Simulation summary

1. NpRh2Ge2 (I4/mmm), (100) surface, 4.0 Å film: r2SCAN+SOC (remark: doubtful: it includes the strain energy of another functional's geometry) specific surface energy 1.48 J m⁻²